Simulation summary

1. CaPd₄Al₆ intermetallic (space group P6̄m2, no. 187): GGA-PBEsol density of states within about 0.4 eV of the Fermi energy 0.359 states/eV per atom
2. lanthanum rhodium indium silicide La₃RhIn₃Si₂ (space group P31m, no. 157): GGA-PBEsol density of states within about 0.4 eV of the Fermi energy 0.462 states/eV per atom
3. AlB2-type TaB2 (space group P6/mmm), Sb substituting for Ta, 12.5% Sb: vdW-DF-cx density of states within about 0.4 eV of the Fermi energy 0.331 states/eV per atom
4. Co4Ni3 (space group P63/m), neutral Ni-on-Co antisite (next to 7 Co and 5 Ni), 28-atom cell: GGA-PBEsol density of states within about 0.4 eV of the Fermi energy 1.059 states/eV per atom, spin polarization P close to the Fermi level -64.25 %, net spin magnetisation per cell 33.02 Bohr magnetons, largest atomic spin magnetic moment 1.692 Bohr magnetons
5. Fe₃CoPd₂Ni₆ intermetallic (space group Pm, no. 6), Ga_Fe defect (next to 9 Ni and 3 Pd), 1 in 6: GGA-PBEsol density of states within about 0.4 eV of the Fermi energy 0.804 states/eV per atom, spin polarization P close to the Fermi level -47.78 %, net spin magnetisation per cell 25.39 Bohr magnetons, largest atomic spin magnetic moment 2.921 Bohr magnetons
6. Mg₂Zr₂PdPt₃ intermetallic (space group Imm2, no. 44): HSE density of states within about 0.4 eV of the Fermi energy 0.467 states/eV per atom, energy relative to the composition-weighted average of MgZrPd₂ and MgZrPt₂ in their P63/mmc forms -12.13 meV per atom
7. Sr2Ir3AgGa4 (space group P-4m2), neutral Ir vacancy (4-fold site), 30-atom cell: r²SCAN density of states within about 0.4 eV of the Fermi energy 0.486 states/eV per atom
8. RuCuZn₂ intermetallic (space group C2/m, no. 12), neutral Oᵢ defect, 36-atom cell: BEEF-vdW density of states within about 0.4 eV of the Fermi energy 0.562 states/eV per atom
9. TaAl intermetallic (space group P6₃/mmc, no. 194), neutral Ta_Al defect, 36-atom cell: r²SCAN density of states within about 0.4 eV of the Fermi energy 0.489 states/eV per atom
10. FeIr₂Pt intermetallic (space group I4̄m2, no. 119), Mn_Fe defect, 1 in 8: r²SCAN density of states within about 0.4 eV of the Fermi energy 0.768 states/eV per atom, spin polarization P close to the Fermi level -2.69 %, net spin magnetisation per cell 29.41 Bohr magnetons, largest atomic spin magnetic moment 3.824 Bohr magnetons
11. Hf2MoRu (space group P4/mmm), Au substituting for Ru, 1 in 8: WC density of states within about 0.4 eV of the Fermi energy 0.852 states/eV per atom
12. Hf₂TiRh₂NiAl₃ (space group Amm2, no. 38), neutral Al_Rh defect, 27-atom cell: rev-vdW-DF2 density of states within about 0.4 eV of the Fermi energy 0.472 states/eV per atom
13. theta-Al₂Cu (space group I4/mcm, no. 140), Cd_Cu defect, 12.5% Cd: HSE density of states within about 0.4 eV of the Fermi energy 0.286 states/eV per atom
14. La₂Pd₂Si₃Ge (space group Amm2, no. 38): HSE density of states within about 0.4 eV of the Fermi energy 0.317 states/eV per atom, energy relative to the composition-weighted average of LaPdGe₂ and LaPdSi₂ in their Cmcm forms -10.62 meV per atom
15. 1T-SiTe2 (space group P-3m1), Na substituting for Si, 1 in 9: HSE density of states within about 0.4 eV of the Fermi energy 0.336 states/eV per atom
16. hafnium iridium boride HfIr₃B₄ (space group P6₃/m, no. 176), neutral B_Ir defect, 32-atom cell: rev-vdW-DF2 density of states within about 0.4 eV of the Fermi energy 0.234 states/eV per atom